DFT results

With HSE06@PBE, we obtain for kotoite (Mg3B2O6) a computed minimum direct band gap of 7.351 eV.
With HSE06@PBE, we obtain for TaO2F in P4_2/mmc, No. 131 (-3% biaxial strain in the (001) plane) a computed minimum direct band gap of 4.475 eV. Experiment gives unstrained TaO2F (Pm-3m) an optical gap of 4.1 eV (powder, diffuse reflectance).
Calculations on rock-salt NaCl in Fm-3m, No. 225 with GW (G₀W₀@PBE) yield a computed minimum direct band gap of 8.144 eV. As measured, it has a band gap of 8.9 eV.
With HSE06@PBE, we obtain for Ag2TeO3 in C2/m a computed minimum direct band gap of 2.451 eV.